When an O atom (bonded to 4 Zn at 1.96 to 2.04 Å) (the lower in coupling of 2 such) in a-InZnO (In:Zn = 1:5) (defect-free, quenched sample 5) is calculated with r²SCAN (remark: such values missed their lab check; a learned potential made the glass; the sign means little, as η is near 1), the quadrupole coupling C_Q of ¹⁷O is -2.57 MHz and the field-gradient asymmetry η is 0.97. When an O atom (bonded to 2 In and 1 Ga; 1.74 Å from the defect) at interstitial H (charge +1; as a hydroxyl; nearest metals Ga at 2.7 Å, Ga at 2.7 Å, In at 2.8 Å, In at 2.8 Å and In at 3.0 Å) in amorphous In-Ga-Zn oxide (In:Ga:Zn = 4:1:1) is calculated with LAK on r²SCAN geometries (remark: such values missed their lab check; a learned potential made the glass), the quadrupole coupling C_Q of ¹⁷O is 3.58 MHz. When an O atom (bonded to 2 Ga and 1 Zn at 1.84 to 2.08 Å) in a-GaZnO (Ga:Zn = 5:1) (defect-free, quenched sample 5) is calculated with r²SCAN (remark: such values missed their lab check; a learned potential made the glass), the quadrupole coupling C_Q of ¹⁷O is 5.53 MHz and the field-gradient asymmetry η is 0.46. When an O atom (bonded to 1 In, 1 Ga and 1 Zn; 2.74 Å from the defect) at an O vacancy holding one H (charge -1; as H on metal; the missing O was bonded to 4 Zn; nearest metals Zn at 1.8 Å, Zn at 1.9 Å, Zn at 2.1 Å, Zn at 2.1 Å and Ga at 3.5 Å) in a-InGaZnO (In:Ga:Zn = 5:1:6) is calculated with LAK on r²SCAN geometries (remark: such values missed their lab check; a learned potential made the glass; it may ionize in a larger cell; metals trap two of the electrons, and in HSE06 such forms are almost never as stable as charge +1), the quadrupole coupling C_Q of ¹⁷O is 3.83 MHz. We ran LAK on r²SCAN geometries on an O atom (bonded to 1 In, 1 Ga and 1 Zn; 3.05 Å from the defect) at an O vacancy with one H 2.9 Å away (charge -1; as H on metal; the missing O was bonded to 1 Ga and 3 Zn; the metals nearest to the vacant site are Zn at 1.7 Å, Ga at 1.7 Å, Zn at 1.7 Å, Zn at 2.6 Å and Zn at 2.9 Å) in a-InGaZnO (In:Ga:Zn = 1:3:6) (remark: such values missed their lab check; a learned potential made the glass; metals trap two of the electrons, and in HSE06 such forms are almost never as stable as charge +1) and found that its quadrupole coupling C_Q of ¹⁷O is 5.50 MHz. We ran HSE06 on r²SCAN geometries on an O atom (bonded to 4 In; 3.09 Å from the defect) at an O vacancy holding two H (charge 0; as two H on metals; the missing O was bonded to 2 In and 1 Ga; nearest metals Ga at 1.7 Å, In at 2.2 Å, In at 2.2 Å, In at 3.6 Å and Ga at 3.7 Å) in amorphous In-Ga oxide (In:Ga = 1:1) (remark: such values missed their lab check; a learned potential made the glass) and found that its quadrupole coupling C_Q of ¹⁷O is -2.18 MHz. When an O atom (bonded to 1 In, 1 Ga and 1 Zn; 2.05 Å from the defect) at interstitial H (charge +1; as a hydroxyl; nearest metals Ga at 2.5 Å, Zn at 2.5 Å, Zn at 2.6 Å, In at 2.8 Å and Ga at 3.0 Å) in a-InGaZnO (In:Ga:Zn = 1:2:1) is calculated with r²SCAN (remark: such values missed their lab check; a learned potential made the glass; the sign means little, as η is near 1), the quadrupole coupling C_Q of ¹⁷O is 4.90 MHz and the field-gradient asymmetry η is 0.96. When an O atom (bonded to 1 In and 2 Ga; 3.70 Å from the defect) at interstitial H (charge -1; as H on metal; nearest metals In at 1.8 Å, Ga at 2.0 Å, Zn at 2.0 Å, Ga at 2.8 Å and Ga at 3.1 Å) in a-InGaZnO (In:Ga:Zn = 3:2:1) is calculated with LAK on r²SCAN geometries (remark: such values missed their lab check; a learned potential made the glass; usually not the lowest form at this charge), the quadrupole coupling C_Q of ¹⁷O is 3.92 MHz. When an O atom (bonded to 2 In, 1 Ga and 1 Zn; 3.04 Å from the defect) at an O vacancy holding one H (charge -1; as H on metal; the missing O was bonded to 2 In and 2 Zn; nearest metals Zn at 1.7 Å, Zn at 1.9 Å, In at 2.4 Å, Zn at 2.5 Å and Ga at 3.2 Å) in amorphous In-Ga-Zn oxide (In:Ga:Zn = 3:1:1) is calculated with LAK on r²SCAN geometries (remark: such values missed their lab check; a learned potential made the glass; it may ionize in a larger cell; metals trap two of the electrons, and in HSE06 such forms are almost never as stable as charge +1; includes a lasting rearrangement of the glass), the quadrupole coupling C_Q of ¹⁷O is 1.74 MHz. When an O atom (bonded to 3 Ga at 1.85 to 2.00 Å) in a-InGaZnO (In:Ga:Zn = 2:3:1) (defect-free, quenched sample 6) is calculated with HSE06 on r²SCAN geometries (remark: such values missed their lab check; a learned potential made the glass), the quadrupole coupling C_Q of ¹⁷O is 6.01 MHz. We ran LAK on r²SCAN geometries on an O atom (bonded to 2 Ga and 2 Zn; 2.44 Å from the defect) at an O vacancy holding two H (charge 0; as two H on metals; the missing O was bonded to 2 Ga and 2 Zn; nearest metals Ga at 2.2 Å, Ga at 2.4 Å, Zn at 2.5 Å, Zn at 2.6 Å and Ga at 3.6 Å) in a-GaZnO (Ga:Zn = 2:1) (remark: such values missed their lab check; a learned potential made the glass) and found that its quadrupole coupling C_Q of ¹⁷O is -2.59 MHz. We ran r²SCAN on an O atom (bonded to 3 Zn; 3.40 Å from the defect) at an O vacancy (charge +2; the missing O was bonded to 2 Ga and 1 Zn; nearest metals Zn at 2.8 Å, Ga at 2.9 Å, Ga at 3.0 Å, Zn at 3.0 Å and Ga at 3.3 Å) in a-GaZnO (Ga:Zn = 1:2) (remark: such values missed their lab check; a learned potential made the glass; includes a lasting rearrangement of the glass) and found that its quadrupole coupling C_Q of ¹⁷O is 4.07 MHz and its field-gradient asymmetry η is 0.17. When an O atom (bonded to 3 Ga at 1.81 to 1.97 Å) in a-InGaZnO (In:Ga:Zn = 1:4:1) (defect-free, quenched sample 8) is calculated with r²SCAN (remark: such values missed their lab check; a learned potential made the glass), the quadrupole coupling C_Q of ¹⁷O is 4.00 MHz and the field-gradient asymmetry η is 0.56. We ran HSE06 on r²SCAN geometries on an O atom (bonded to 2 In and 2 Ga; to 3 In and 1 Ga without the defect; 2.51 Å from the defect) at interstitial H (charge -1; as a hydroxyl; nearest metals Ga at 2.4 Å, Ga at 2.7 Å, In at 2.7 Å, Ga at 2.8 Å and In at 3.2 Å) in amorphous In-Ga oxide (In:Ga = 1:5) (remark: such values missed their lab check; a learned potential made the glass; it may ionize in a larger cell; metals trap two of the electrons, and in HSE06 such forms are almost never as stable as charge +1; the sign means little, as η is near 1) and found that its quadrupole coupling C_Q of ¹⁷O is 1.42 MHz. When an O atom (bonded to 1 In and 2 Zn; 3.41 Å from the defect) at interstitial H (charge -1; as H on metal; nearest metals In at 1.9 Å, In at 2.0 Å, Zn at 2.3 Å, Zn at 2.8 Å and In at 3.2 Å) in a-InGaZnO (In:Ga:Zn = 3:1:2) is calculated with LAK on r²SCAN geometries (remark: such values missed their lab check; a learned potential made the glass; usually not the lowest form at this charge), the quadrupole coupling C_Q of ¹⁷O is 2.99 MHz. When an O atom (bonded to 3 Ga; 3.73 Å from the defect) at interstitial H (charge +1; as a hydroxyl; nearest metals Ga at 2.4 Å, In at 2.6 Å, Ga at 2.7 Å, In at 2.7 Å and Ga at 2.8 Å) in amorphous In-Ga oxide (In:Ga = 2:1) is calculated with HSE06 on r²SCAN geometries (remark: such values missed their lab check; a learned potential made the glass), the quadrupole coupling C_Q of ¹⁷O is 5.89 MHz.